Calculated properties

amorphous InGaZnO$_4$ cooled from the melt at 3 K/ps, Zn atom (bonded to 4 O; 3.24 Å from the defect) at an O vacancy (charge +2; the missing O was bonded to 2 In, 1 Ga and 1 Zn; nearest metals In at 2.3 Å, Zn at 2.4 Å, In at 2.4 Å, Ga at 2.7 Å and Zn at 3.2 Å) by r2SCAN meta-GGA (remark: such values missed their lab check; a learned potential made the glass) => C_Q(⁶⁷Zn) 14.7 MHz, EFG asymmetry parameter η 0.20
amorphous In-Ga-Zn-O (In:Ga:Zn = 3:1:2), Zn atom (bonded to 4 O at 1.94 to 2.10 Å), pristine structure from quench run 7 by r²SCAN with semicore states (remark: such values missed their lab check; a learned potential made the glass) => C_Q(⁶⁷Zn) 17.1 MHz